First-principles data

PBEsol on HSE06 geometries run on monoclinic HfO2 (P21/c), Ca on Hf's site next to S on O's site, charge -1, spin 1/2, on the O site with 3 Hf at a mean 2.08 Å, about C1 symmetry, nucleus: S with 2 O at 2.35 to 2.57 Å, 3 Hf at 2.43 to 2.75 Å and 1 Ca at 2.90 Å, part of the defect and with the most spin (remark: this charge is never the stable one) finished: ³³S nuclear quadrupole coupling constant = -27.8 MHz, Voronoi spin population of the atom = 0.526 electrons
hybrid DFT (HSE06) run on α-quartz SiO2 (P3221), S on O's site next to interstitial Na, charge 0, spin 1/2, about C1 symmetry, nucleus: S with 2 Si at 2.06 to 2.24 Å and 1 Na at 2.69 Å, part of the defect, 2.24 Å from the atom with the most spin finished: ³³S nuclear quadrupole coupling constant = -19.4 MHz, η = 0.69, Voronoi spin population of the atom = 0.027 electrons, s contribution to the site's PAW-sphere spin magnetisation = 0.003 electrons, p contribution to the site's PAW-sphere spin magnetisation = 0.016 electrons, d-projected spin magnetization within the atom's PAW sphere = 0.001 electrons